compound, space group, theory, volumetric mass density [g/cc], average nearest-neighbour interatomic distance [Å], unit-cell edge length a [Å], cell length c [Å], mean Na-site bond distance (CN = 12) [Å]
trigonal Cd₆Na₃Rb₃AsP₅, "P31m, trigonal", HSE, 4.277, 2.838, 7.669, 9.374, 3.229